First-principles data

According to r²SCAN on r²SCAN+rVV10 geometries, one He atom in TiO₂ in the amorphous state (remark: not checked against measurements; a learned potential made the glass) has a binding energy at the deepest site in the host (free gas as zero, negative if bound, median across 5 cells) of 0.19 eV.

At the r²SCAN level, Mg and V co-doped wurtzite AlN (16.7% and 8.33% of cation sites, respectively) (fully relaxed, single Al₃₆Mg₈V₄N₄₈ SQS) (remark: the same calculation in r2SCAN+rVV10 missed its lab check) shows an electromechanical coupling coefficient k_t² of 7.7 %.

According to harmonic transition-state theory on RPBE//rev-vdW-DF2, loss of one Br atom from adsorbed AlBr₂I to the surface, forming AlBrI* and Br*, on Al-terminated Al₃Ti(110) has a log10(kf/s⁻¹) at 200 °C of 11.6, a log10(kf/s⁻¹) at 300 °C of 11.8, a log10(kf/s⁻¹) at 400 °C of 11.9, a log10 of the reverse rate constant in s⁻¹ at 300 °C, per site at unit coverages of 11.1 and a log₁₀ of the surface reaction probability per collision from the gas phase at 300 °C of 0.0.

According to LAK, hexagonal Laves phase LaOs₂ (r2SCAN lattice parameters and atomic positions) has a Fermi velocity averaged over the Fermi surface of 3.61 ×10⁵ m/s.